tetragonal (P42/nmc) HfO2 with Sc on 6.25% of the cation sites and F on 3.12% of the anion sites, stress-free, one quasi-random Hf30Sc2O62F2 cell by HSE06 hybrid DFT (remark: not checked against measurements) => average high-frequency dielectric constant ε∞ 4.37
tetragonal Hf0.5Zr0.5O2:Si (P42/nmc, Si at 6.25% of cations), film constrained in plane to the (111) net of the polar phase, biaxially strained by -3%, own lowest-energy orientation, alloy modeled by one Hf15Zr15Si2O64 SQS by r2SCAN+rVV10 (remark: not checked against measurements; the tetragonal cell is distorted, and is tetragonal only on average) => average high-frequency dielectric constant ε∞ 4.74
(Al, Nb) co-doped monoclinic ZrO2 (P21/c) with 12.5% Al and 12.5% Nb on the cation sites, cell and ions relaxed to zero stress, single Zr24Al4Nb4O64 SQS cell by DFT (PBEsol) (remark: not checked against measurements) => average high-frequency dielectric constant ε∞ 5.35
tetragonal Hf0.5Zr0.5O2:Ti (P42/nmc, Ti at 6.25% of cations), cell and ions relaxed to zero stress, single Hf15Zr15Ti2O64 SQS cell by DFT-LDA (remark: not checked against measurements; the cell is held, and may deform if free) => average high-frequency dielectric constant ε∞ 5.50